Computed values

We ran r²SCAN on a (010)-oriented surface of barium tungsten oxide (Ba3WO6) (space group C2/m, monoclinic) (slab thickness = 9.1 Å) and found that its surface energy is 0.92 J/m2. We ran GGA-PBEsol on Nb at the Mg position in chalcopyrite As2GeMg (1-in-10 replacement) and found that its net spin moment of the cell is 1 μB and its largest spin moment on one atom is 0.474 μB.